| Crystal | Space group | Method | ΔE_mix vs. C2/m Bi2Sb2STe5 and C2/m Bi2Sb2SSe5 [meV per atom] |
|---|---|---|---|
| Bi2Sb2STe4Se | Cm | PBE+D3(BJ) | -0.576 |